Calculated properties

Compound  Space group  Method  Calculated band-gap energy [eV]
BaPd2Ag4  I4/mmm, No. 139  GGA-PBEsol  0.00